First-principles data

When CsKPb2O3 (No. 5) is calculated with r²SCAN, the average distance between K and its 6 nearest neighbours is 2.953 Å and the average distance between Cs and its 6 nearest neighbours is 3.133 Å.
When CsK4F5 (C2/m) is calculated with r²SCAN, the average distance between K and its 6 nearest neighbours is 2.697 Å.
We ran r²SCAN on K2ScBiTe4 (No. 10) and found that its average distance between K and its 6 nearest neighbours is 3.527 Å.
We ran HSE on KLi5F6 (No. 12) and found that its average distance between K and its 6 nearest neighbours is 2.472 Å and its average distance between Li and its 6 nearest neighbours is 2.139 Å.
When KNa2H3F6 (No. 12) is calculated with r²SCAN, the average distance between K and its 6 nearest neighbours is 2.629 Å and the average distance between Na and its 6 nearest neighbours is 2.306 Å.